First-principles data

- Au3 W1 (Fm-3m): PET-OMat-S (machine-learned potential) (remark: doubtful: the cell and its end members may not have kept one structure) energy of mixing from W and Au in the Im-3m structure 507.7 meV/atom